Simulation summary

ordered Sc0.125Al0.875N (Cm), Ni_Al center, atomically ordered alloy, substitution at the 2a Wyckoff site, 4 neighbouring N atoms, average site–N distance 1.91 Å by r2SCAN with HSE06 band edges (remark: this method missed its lab check on levels) → zero-phonon energy for electron capture at a centre of charge 0 2.87 eV, relaxation energy for electron capture in charge state 0 0.63 eV, ⟨ħω⟩ (e⁻ capture, initial q = 0) 80 meV, lower limit of the Huang-Rhys parameter for electron capture at q = 0 7.8, classical activation energy for non-radiative electron capture by a centre of charge 0 2.00 eV, FWHM at 300 K of the luminescence from electron capture by a centre of charge 0 0.55 eV
gaseous furan by binary-encounter-Bethe (BEB) theory on Hartree-Fock orbitals with an ωB97M-V threshold (remark: not checked against measurements) → total cross section for ionization by electron impact at 10 eV 0.191 Å², total cross section for ionization by electron impact at 12 eV 0.670 Å², total cross section for ionization by electron impact at 15 eV 1.44 Å², total cross section for ionization by electron impact at 20 eV 3.12 Å², total cross section for ionization by electron impact at 30 eV 6.03 Å², total cross section for ionization by electron impact at 50 eV 8.72 Å²
oxygen vacancy (V_O) in the vicinity of the SiO2/GaN(1-100) interface, 2-coordinated site (all Si) in amorphous SiO2, 1.4 Å away from interface 2 by HISS (remark: one site in one model; a metastable level in HSE06; the same calculation in HSE06 missed its lab check) → (+2/+1) charge transition level above the VBM of GaN 2.26 eV, (+1/0) charge transition level above the VBM of GaN 1.64 eV
amorphous HfO2 surface with an OH density of 6.7 nm⁻², HfCl4 adsorbed on a full inhibitor layer of acetic acid (bound by AcOH + OH* → C2H3O2* + H2O; 6.7 per nm²), less one molecule per cell,, supercell area 1.19 nm², p_gas = 10 Pa by transition-state theory on HSE06-D3(BJ)//r2SCAN+rVV10 (remark: not checked against measurements; one patch of a glass that a learned potential made; with estimated vibrations) → log10 of the equilibrium site occupancy (fraction of sites) by the intact molecule at 250 °C, neglecting reactions 0.0